MgZrNi₂ (110) surface (space group Fm-3m, cubic), t_film = 6.6 Å by r²SCAN -> work function φ 4.0 eV
TaWMo, (100)-oriented slab, around 13 angstroms thick, outermost molybdenum swapped out for cobalt by HSE -> work function φ 3.9 eV
Mn₂Co₄Ga₂C, (101)-oriented slab, around 8 Å in thickness, indices relative to the ordered structure's axes by GGA-PBEsol -> work function φ 4.9 eV
CuIrS₂, (11-20)-oriented slab, approximately 14 Å thick, indexed in the ordered unit cell, with Ti on the outermost Ir sites by r²SCAN -> work function φ 4.4 eV
YSc₂Ir₃ (110) surface (space group P4/mmm, tetragonal), t_film = 4.6 Å by MGGAC (remark: doubtful) -> work function φ 3.9 eV
Mg₂Ag₂In, (100)-oriented slab, approximately 8 Å thick, indexed in the ordered unit cell, with Cu on the outermost Ag sites by GGA-PBEsol -> work function φ 3.8 eV
Hf₃Rh₂NiGa₃ (10-10) surface (space group P-62m, hexagonal), t_film = 18.4 Å by r2SCAN+rVV10 -> work function φ 4.1 eV
TiMo₂Al₂ (100) surface (space group P4/mbm, tetragonal), t_film = 6.7 Å by GGA-PBEsol -> work function φ 4.3 eV
Ti₂Ag₅ (110) surface (space group I4/mmm, tetragonal), t_film = 10.2 Å by r²SCAN -> work function φ 4.0 eV
TaTiSi₂, (11-20)-oriented slab, roughly 7 Å in thickness, a {110} face of the cubic parent, outermost silicon substituted with germanium by vdW-DF-cx -> work function φ 4.7 eV
MnPt2Cu6 (space group C2/m), (001) surface, 11.1 Å film by r²SCAN (remark: not the ground state) -> work function φ 4.9 eV
Pt₂NiCuAl₆ (11-20) surface (space group P3m1, trigonal), t_film = 8.3 Å by r²SCAN -> work function φ 4.8 eV
Ti3Rh2Pd (space group P4/mmm), (110) surface, 6.1 Å film by r2SCAN+SOC -> work function φ 4.2 eV
iridium monoboride (100) surface (space group Cmcm, orthorhombic), t_film = 6.0 Å by LDA -> work function φ 5.1 eV
Hf₂Ta₃VC₆ (100) surface (space group C2/m, monoclinic), t_film = 9.4 Å by HSE -> work function φ 3.5 eV
Ti2TaRu6Al3 (space group P-3m1), (10-10) surface, 7.4 Å film by r²SCAN -> work function φ 4.1 eV
AuAg₈, (110)-oriented slab, roughly 12 Å in thickness, a {100} face of the cubic parent, outermost silver substituted with indium by r²SCAN -> work function φ 3.9 eV
HfTiSi4 (space group F222), (110) surface, 6.3 Å film by r²SCAN -> work function φ 4.0 eV
Hf2Ti2N3 (space group C2/m), (001) surface, 5.1 Å film by r2SCAN+rVV10+SOC -> work function φ 3.7 eV
ThPt₂B₂C (100) surface (space group I4/mmm, tetragonal), t_film = 3.8 Å by r2SCAN+SOC -> work function φ 4.4 eV
BaPt3 (space group R-3m), (10-10) surface, 6.6 Å film by GGA-PBEsol -> work function φ 3.8 eV
Zr₈Bi (001) surface (space group I4/mmm, tetragonal), t_film = 6.3 Å by GGA-PBEsol -> work function φ 3.7 eV
Rh₅Ge₃, (100)-oriented slab, around 14 angstroms thick, outermost rhodium swapped out for gold by HSE -> work function φ 4.5 eV
NbRhCuIn (space group F-43m), (110) surface, 8.9 Å film by r2SCAN+rVV10 -> work function φ 4.4 eV